Calculated properties

At the r2SCAN level, SnRuSc₂C in P4/mmm shows a reflectivity at 450 nm of 46 %, a reflectivity at 550 nm of 43 %, a reflectivity at 633 nm of 46 % and a reflectivity at 650 nm of 47 %.

According to r2SCAN, AlMn₂ in Cmcm has a reflectivity at 450 nm of 50 %, a reflectivity at 550 nm of 53 %, a reflectivity at 633 nm of 52 % and a reflectivity at 650 nm of 52 %.

At the r2SCAN level, ordered Mg₂.₅Zn₀.₅Au₂ in P4/mmm shows a reflectivity at 450 nm of 87 %, a reflectivity at 550 nm of 88 %, a reflectivity at 633 nm of 88 % and a reflectivity at 650 nm of 88 %.

At the r2SCAN level, CoTaTi₂ in P4/mmm shows a reflectivity at 450 nm of 53 %, a reflectivity at 550 nm of 54 %, a reflectivity at 633 nm of 57 % and a reflectivity at 650 nm of 57 %.

At the r2SCAN level, Sn₂Pd₃Ca in P6/mmm shows a reflectivity at 450 nm of 46 %, a reflectivity at 550 nm of 44 %, a reflectivity at 633 nm of 59 % and a reflectivity at 650 nm of 59 %.

At the r2SCAN level, α-Al₃Ce in P6₃/mmc shows a reflectivity at 450 nm of 53 %, a reflectivity at 550 nm of 56 %, a reflectivity at 633 nm of 60 % and a reflectivity at 650 nm of 60 %.

At the r2SCAN level, Pt₂ZrHf₂ in P4/mbm shows a reflectivity at 450 nm of 54 %, a reflectivity at 550 nm of 57 %, a reflectivity at 633 nm of 60 % and a reflectivity at 650 nm of 61 %.

At the r2SCAN level, ZnCo₃Zr₃ in Cmcm shows a reflectivity at 450 nm of 56 %, a reflectivity at 550 nm of 59 %, a reflectivity at 633 nm of 59 % and a reflectivity at 650 nm of 59 %.